First-principles data

HfIr (P4/mmm, No. 123), keeping the NbIr lattice by DFT-LDA -> bulk modulus 324 GPa
Ge4SeTe3 (Pm, No. 6), uniaxial strain ε = +1.6% along [100] by evGW0@r²SCAN -> theoretical smallest direct gap 0.422 eV
hexagonal CdTe by DFT (PBEsol) -> lowest optical phonon at the zone centre (negative if imaginary) 26.89 cm⁻¹
NiCu (P3m1, No. 156), under 4 GPa pressure by PET-OMat-S (machine-learned potential) -> volume 11.0 Å³ per atom
NbV3O10 (P1, No. 1), under 1.5 GPa pressure by r2SCAN meta-GGA -> volume 12.4 Å³ per atom
Tl2RuCl2Br4 (C2/m) by SevenNet-l3i5 (machine-learned potential) -> formation energy -0.72 eV per atom
Ni4Pd3 (I4/mmm, No. 139), keeping the Ni4Ag3 lattice by r2SCAN meta-GGA -> density of states within about 0.2 eV of the Fermi level 0.865 states/eV per atom, spin polarisation near the Fermi level -62.55 %, largest spin moment on one atom 0.930 μB
BaNiS2O8 (R-3, No. 148), keeping the BaNiSe2O8 lattice by r2SCAN meta-GGA -> mean distance to the nearest neighbour 1.655 Å, mean distance from the S site to its 4 nearest neighbours 1.483 Å